Simulation summary

InSbNAs in P3m1 / PET-OMat-S (machine-learned potential) / VRH shear modulus G: 11.48 GPa / E_Hill: 32.38 GPa / elastic stiffness c11: 76.86 GPa / elastic stiffness c12: 69.31 GPa / elastic stiffness c13: 35.72 GPa / elastic stiffness c33: 104.5 GPa